Compound  Case  Theory  Remark  Result
interstitial O near the interface of SiO2 on Si(001)  0.4 Å into the Si from interface 1, bonded to 2 Si at charge +2, bonded to 2 Si at charge -2  r2SCAN  one site in one model; one charge is only metastable; includes a wider rearrangement of the stack; its rebonding leaves an atom further out short of a bond; the same calculation in HSE06 missed its lab check  trap energy ET − EV for the -1/-2 transition, referenced to the Si valence band 1.05 eV
O_i near the interfaces of HfO2 with a SiO2 interlayer on Si(110)  0.9 Å into the amorphous SiO2 from interface 3, the second interface of SiO2 with HfO2, bonded to 1 Hf + 1 O + 1 Si at charge 0, bonded to 1 Hf + 1 Si at charge -2  r2SCAN  one site in one model; one charge is only metastable; includes a wider rearrangement of the stack; not converged with the cell's size; the same calculation in HSE06 missed its lab check  trap energy ET − EV for the 0/-2 transition, referenced to the Si valence band -0.63 eV
O vacancy with added H and Cl near the interface of Si4O5N2 on Si(001)  0.3 Å into the a-Si4O5N2 from interface 1  HISS  one site in one model; one charge is only metastable; its depth differs with its charge; the same calculation in HSE06 missed its lab check  trap energy ET − EV for the +2/0 transition, referenced to the Si valence band -0.72 eV; trap energy ET − EV for the +1/0 transition, referenced to the Si valence band -1.15 eV